Calculated properties

According to r2SCAN, Al9Au3Zr4 (R32) has a magnetic moment of 0.00 μ_B/atom.

According to vdW-DF-cx, Ba2ZrN2 (P-3m1) has a magnetic moment of 0.00 μ_B/atom.

At the r2SCAN level, scheelite-type AsNdO4 (remark: 4f moments left out) shows a magnetic moment of 0.00 μ_B/atom.

According to PBE, Lu2Mo3Si4 (P21/c) has a magnetic moment of 0.00 μ_B/atom.

At the r2SCAN level, B2Eu3O6 (C2/m) shows a magnetic moment of 1.91 μ_B/atom.

At the r2SCAN level, Ba2TaO3(BO3) (P21/m) shows a magnetic moment of 0.00 μ_B/atom.

At the HSE06 level, CO3Ra (P6_3mc) shows a magnetic moment of 0.00 μ_B/atom.

At the r2SCAN+U level, CoZrBr6 (P21) (remark: the magnetic order is undecided) shows a magnetic moment of 0.00 μ_B/atom.